Crystal; Symmetry; System; Theory; Remark; E_ads of H2O (BEEF-vdW) [eV]; E_ads of NH3 (BEEF-vdW) [eV]; BEEF-vdW adsorption energy of H2O relative to that of NH3 [eV]
MoO8RbVZn2; P2_1/c, no. 14; (20-1) slab; BEEF-vdW, on RPBE's structures; relaxed again to a volume 14% larger than its try's; -0.55; -0.84; 0.29